Calculated properties

| Compound | Space group | Case | Functional | Remark | ω_max(Γ) [cm⁻¹] |
|---|---|---|---|---|---|
| Au3Cu5 | Cmmm | external pressure of 12 GPa | EAM (force field) | without LO-TO splitting | 250 |
| Hg2SnGeP4 | I-4 | - | r2SCAN meta-GGA | without LO-TO splitting | 363 |